DFT results

crystal, system, functional, remark, result
non-crystalline Ga-Zn oxide of metal composition Ga:Zn = 5:1, "Ga atom (bonded to 4 O; 3.51 Å from the defect) at an O vacancy (charge 0; the missing O was bonded to 3 Ga; nearest metals Ga at 1.5 Å, Ga at 1.8 Å, Ga at 2.4 Å, Zn at 3.2 Å and Ga at 3.5 Å)", LAK on r2SCAN geometries, "such values missed their lab check; a learned potential made the glass; the sign means little, as η is near 1", C_Q(⁷¹Ga) -21.1 MHz
"amorphous multicomponent oxide with In, Ga and Zn cations in a mole ratio of 1:2:1", "Ga atom (bonded to 4 O at 1.83 to 1.96 Å), defect-free, melt-quenched sample 8", LAK on r2SCAN geometries, such values missed their lab check; a learned potential made the glass, C_Q(⁷¹Ga) -15.3 MHz
"amorphous multicomponent oxide with In, Ga and Zn cations in a mole ratio of 1:3:2", "Ga atom (bonded to 4 O; 2.86 Å from the defect) at interstitial H (charge -1; as a hydroxyl; nearest metals Zn at 2.6 Å, Zn at 2.7 Å, Ga at 2.7 Å, In at 2.8 Å and Ga at 2.9 Å)", LAK on r2SCAN geometries, "such values missed their lab check; a learned potential made the glass; metals trap two of the electrons, and in HSE06 such forms are almost never as stable as charge +1", C_Q(⁷¹Ga) 9.8 MHz
non-crystalline Ga-Zn oxide of metal composition Ga:Zn = 2:1, "Ga atom (bonded to 4 O; 3.91 Å from the defect) at interstitial H (charge -1; as a hydroxyl; nearest metals Ga at 2.4 Å, Zn at 2.4 Å, Zn at 2.5 Å, Ga at 3.0 Å and Ga at 3.4 Å)", DFT (r2SCAN), such values missed their lab check; a learned potential made the glass; metals trap two of the electrons; includes a lasting rearrangement of the glass, C_Q(⁷¹Ga) -13.5 MHz; quadrupole asymmetry parameter η 0.85
"amorphous multicomponent oxide with In, Ga and Zn cations in a mole ratio of 2:1:2", "Ga atom (with a share of the trapped electrons; neighbours O at 1.92, 1.94 and 1.97 Å; nearest metal Zn at 2.41 Å; 1.82 Å from the defect) at an O vacancy holding one H (charge -1; as H on metal; the missing O was bonded to 1 In, 1 Ga and 1 Zn; nearest metals Ga at 1.8 Å, Zn at 1.9 Å, Zn at 2.5 Å, In at 2.7 Å and Ga at 3.6 Å)", LAK on r2SCAN geometries, "such values missed their lab check; a learned potential made the glass; it may ionize in a larger cell; metals trap two of the electrons, and in HSE06 such forms are almost never as stable as charge +1", C_Q(⁷¹Ga) -28.5 MHz; quadrupole asymmetry parameter η 0.41
non-crystalline Ga-Zn oxide of metal composition Ga:Zn = 1:1, "Ga atom (bonded to 4 O; 3.76 Å from the defect) at interstitial H (charge -1; as a hydroxyl; nearest metals Zn at 2.4 Å, Zn at 2.4 Å, Zn at 2.6 Å, Zn at 2.7 Å and Zn at 3.2 Å)", HSE06 on r2SCAN geometries, such values missed their lab check; a learned potential made the glass; metals trap two of the electrons; includes a lasting rearrangement of the glass, C_Q(⁷¹Ga) 27.8 MHz
non-crystalline Ga-Zn oxide of metal composition Ga:Zn = 1:5, "Ga atom (bonded to 4 O; 3.77 Å from the defect) at an O vacancy holding two H (charge 0; as two H on metals; the missing O was bonded to 1 Ga and 3 Zn; nearest metals Ga at 1.6 Å, Zn at 2.1 Å, Zn at 2.2 Å, Zn at 3.0 Å and Zn at 3.5 Å)", HSE06 on r2SCAN geometries, such values missed their lab check; a learned potential made the glass; includes a lasting rearrangement of the glass, C_Q(⁷¹Ga) 16.9 MHz
non-crystalline In-Ga oxide of metal composition In:Ga = 1:5, "Ga atom (bonded to 4 O; 3.90 Å from the defect) at interstitial H (charge -1; as a hydroxyl; nearest metals Ga at 2.4 Å, In at 2.6 Å, Ga at 2.6 Å, Ga at 2.9 Å and In at 3.2 Å)", DFT (r2SCAN), "such values missed their lab check; a learned potential made the glass; metals trap two of the electrons, and in HSE06 such forms are almost never as stable as charge +1; includes a lasting rearrangement of the glass", C_Q(⁷¹Ga) -15.1 MHz; quadrupole asymmetry parameter η 0.64